Calculated properties

r2SCAN meta-GGA gives hexagonal CuGa2Mg3Rh3 [#189] an electric field gradient (EFG) V_zz at magnesium nuclei of 0.60 ×10²¹ V/m², an EFG asymmetry parameter η at the Mg site of 0.03, a magnitude of e²qQ/h at the Mg site of 2.89 MHz, a max. NQR freq. (Mg) of 0.866 MHz, an electric field gradient (EFG) V_zz at rhodium nuclei of -6.47 ×10²¹ V/m² and an EFG asymmetry parameter η at the Rh site of 0.68.

r2SCAN meta-GGA gives tetragonal Ba4CaO15Zr5 [#83] an electric field gradient (EFG) V_zz at barium nuclei of 1.12 ×10²¹ V/m², an EFG asymmetry parameter η at the Ba site of 0.65, a magnitude of e²qQ/h at the Ba site of 6.40 MHz, a max. NQR freq. (Ba) of 3.42 MHz, an electric field gradient (EFG) V_zz at calcium nuclei of 0.191 ×10²¹ V/m² and an EFG asymmetry parameter η at the Ca site of 0.00.

r²SCAN+U gives trigonal F6Ni2Pd [#162] an electric field gradient (EFG) V_zz at nickel nuclei of 0.00 ×10²¹ V/m², an electric field gradient (EFG) V_zz at fluorine nuclei of -9.84 ×10²¹ V/m² and an EFG asymmetry parameter η at the F site of 0.68.

r²SCAN+rVV10 predicts that Ag2SnTe2Se [Cmc21] has an electric field gradient (EFG) V_zz at silver nuclei of -2.25 ×10²¹ V/m², an EFG asymmetry parameter η at the Ag site of 0.97, an electric field gradient (EFG) V_zz at tin nuclei of -12.6 ×10²¹ V/m², an EFG asymmetry parameter η at the Sn site of 0.57, an electric field gradient (EFG) V_zz at tellurium nuclei of 48.8 ×10²¹ V/m² and an EFG asymmetry parameter η at the Te site of 0.02.

r²SCAN+U gives alluaudite-type As3Cu4KO12 an electric field gradient (EFG) V_zz at potassium nuclei of -1.58 ×10²¹ V/m², an EFG asymmetry parameter η at the K site of 0.32, a magnitude of e²qQ/h at the K site of 2.31 MHz and a max. NQR freq. (K) of 1.17 MHz.

r²SCAN+rVV10 predicts that Ba2UTe4 [Pbam] has an electric field gradient (EFG) V_zz at barium nuclei of -5.25 ×10²¹ V/m², an EFG asymmetry parameter η at the Ba site of 0.62, a magnitude of e²qQ/h at the Ba site of 30.0 MHz and a max. NQR freq. (Ba) of 15.9 MHz.

r2SCAN meta-GGA predicts that monoclinic F8Pb2Tc [#12] has an electric field gradient (EFG) V_zz at lead nuclei of 16.5 ×10²¹ V/m², an EFG asymmetry parameter η at the Pb site of 0.85, an electric field gradient (EFG) V_zz at technetium nuclei of -6.76 ×10²¹ V/m², an EFG asymmetry parameter η at the Tc site of 0.06, a magnitude of e²qQ/h at the Tc site of 21.1 MHz and a max. NQR freq. (Tc) of 3.51 MHz.

r2SCAN meta-GGA gives monoclinic Al11Mg17Si [#8] an electric field gradient (EFG) V_zz at silicon nuclei of 0.43 ×10²¹ V/m² and an EFG asymmetry parameter η at the Si site of 0.69.